DFT results

Formula, Symmetry, Case, Theory, Result
Cu5Al6, Immm, with the lattice vectors of Pt5Al6, DFT (r2SCAN), mean distance to the nearest neighbour 2.606 Å; mean distance from the Cu site to its first shell of neighbours 2.778 Å
SnZnSe2, -, "2D form, under an in-plane biaxial strain of +2.4%", DFT (r2SCAN), mean distance to the nearest neighbour 2.583 Å; height between the outermost atoms 4.759 Å; shortest distance from Se to its first shell of neighbours 2.407 Å; longest distance from Se to its first shell of neighbours 2.758 Å
SnSi8C, R3m, "-2.4% uniaxial strain along [11-20], other dimensions held", DFT (r2SCAN), mean distance to the nearest neighbour 2.232 Å; shortest distance from Sn to its first shell of neighbours 2.472 Å; longest distance from Sn to its first shell of neighbours 2.566 Å
NbNiPt, Pma2, on the lattice of NbCuNi, DFT (r2SCAN), mean distance to the nearest neighbour 2.449 Å; mean distance from the Pt site to its 6 nearest neighbours 2.462 Å
Ta6Mo, I4/mmm, "-4.5% (110) biaxial strain, out-of-plane dimension fixed", DFT (r2SCAN), mean distance to the nearest neighbour 2.703 Å; shortest distance from Mo to its first shell of neighbours 2.679 Å; longest distance from Mo to its first shell of neighbours 2.765 Å
MgCdHg2Se4, P3m1, "-3% (0001) biaxial strain, out-of-plane dimension fixed", DFT (r2SCAN), mean distance to the nearest neighbour 2.589 Å; shortest distance from Mg to its first shell of neighbours 2.528 Å; longest distance from Mg to its first shell of neighbours 2.548 Å
Fe2Cu4InGa, P4/mmm, with the lattice vectors of Fe2Rh4InGa, DFT-PBEsol, mean distance to the nearest neighbour 2.591 Å; mean distance from the Cu site to its 13 nearest neighbours 2.753 Å
Zr2Nb2Cr6CoNi, P2/m, with the lattice vectors of Ta2Nb2Cr6CoNi, DFT (r2SCAN), mean distance to the nearest neighbour 2.497 Å; mean distance from the Zr site to its 16 nearest neighbours 2.887 Å
N-Nb2O5, -, "-3.6% (001) biaxial strain, out-of-plane dimension fixed", hybrid DFT (HSE06), mean distance to the nearest neighbour 1.826 Å; shortest distance from O to its first shell of neighbours 1.727 Å; longest distance from O to its first shell of neighbours 1.960 Å
MnIn2S2Se2, C2, "spin spiral, turn angle 120°", DFT-PBEsol, mean distance to the nearest neighbour 2.442 Å
Pd3Cu2AgIn2, R3m, with the lattice vectors of Pd3Au2AgIn2, DFT (r2SCAN), mean distance to the nearest neighbour 2.768 Å; mean distance from the Cu site to its first shell of neighbours 2.914 Å
SrCuSe2, Cmcm, with the lattice vectors of SrCuS2, DFT (r2SCAN), mean distance to the nearest neighbour 2.438 Å; mean distance from the Se site to its first shell of neighbours 2.306 Å
FeTlO3, R-3, +0.75% shear strain between [1-100] and [11-20], DFT (r2SCAN), mean distance to the nearest neighbour 1.955 Å; shortest distance from Fe to its first shell of neighbours 1.842 Å; longest distance from Fe to its first shell of neighbours 1.849 Å
BaSnO3, P4/mmm, on the lattice of BaTiO3, DFT-PBEsol, mean distance to the nearest neighbour 2.151 Å; mean distance from the Sn site to its 6 nearest neighbours 1.993 Å
CuMn2InS4, I-42m, with the lattice vectors of CuMn2InSe4, hybrid DFT (HSE06), mean distance to the nearest neighbour 2.533 Å; mean distance from the S site to its 4 nearest neighbours 2.543 Å
Ga2O3, Pnma, -, hybrid DFT (HSE06), mean distance to the nearest neighbour 1.864 Å; lattice constant a 5.562 Å; lattice constant b 2.922 Å; mean distance from the Ga site to its first shell of neighbours 2.325 Å
Ti2CoNi, I4/mmm, on the lattice of Ti2CoAl, DFT-PBEsol, mean distance to the nearest neighbour 2.529 Å; mean distance from the Ni site to its 4 nearest neighbours 2.624 Å
HfNbS3Te, P3m1, "uniaxial [1-100] strain of +1.5%, laterally clamped", r2SCAN+rVV10, mean distance to the nearest neighbour 2.567 Å; shortest distance from Hf to its first shell of neighbours 2.491 Å; longest distance from Hf to its first shell of neighbours 2.494 Å
ordered Sb2Se0.5S0.5, P-3m1, with the lattice vectors of Bi4SeS, r2SCAN+rVV10, mean distance to the nearest neighbour 2.868 Å; mean distance from the Sb site to its first shell of neighbours 3.041 Å
monoclinic WO3, P2_1/c, +3% [010]/[001] shear strain, hybrid DFT (HSE06), mean distance to the nearest neighbour 1.777 Å; shortest distance from O to its first shell of neighbours 1.760 Å; longest distance from O to its first shell of neighbours 1.971 Å
C15H26O3S, P1, pressure: 1 GPa, rVV10, mean distance to the nearest neighbour 1.125 Å; shortest distance from O to its first shell of neighbours 0.987 Å; longest distance from O to its first shell of neighbours 1.552 Å
Pb3Sn3Se4Te2, C2/m, +6.75% [010]/[001] shear strain, DFT (r2SCAN), mean distance to the nearest neighbour 3.064 Å; shortest distance from Pb to its first shell of neighbours 3.017 Å; longest distance from Pb to its first shell of neighbours 3.180 Å
ordered Hf0.25Ti0.75Ge, Pmmm, +3.38% [100]/[010] shear strain, DFT (r2SCAN), mean distance to the nearest neighbour 2.632 Å; shortest distance from Ti to its first shell of neighbours 2.598 Å; longest distance from Ti to its first shell of neighbours 3.084 Å
RbGeBi, P6_3mc, +5.4% [1-100]/[0001] shear strain, DFT (r2SCAN), mean distance to the nearest neighbour 3.049 Å; shortest distance from Rb to its first shell of neighbours 3.482 Å; longest distance from Rb to its first shell of neighbours 4.315 Å